Simulation summary

crystal  system  functional  remark  bond distance R(O–Si) [angstrom]  d(O–Sb_ads) [angstrom]
α-cristobalite SiO2(101) with 4.9 single silanols per nm²  surface O atom (bonded to Si, and to Sb of the adsorbate; 0.3 Å below the adsorbate-free surface's top heavy atom) beside the adsorbed product of the step O-SbCl2* + Te(SiMe3)2 → O-SbCl(Te(SiMe3))* + SiMe3Cl (earlier: SbCl3 binds at O-H and loses Cl as HCl), coverage 0.61 per nm²  r²SCAN+rVV10  the product may have lower forms  1.60  1.95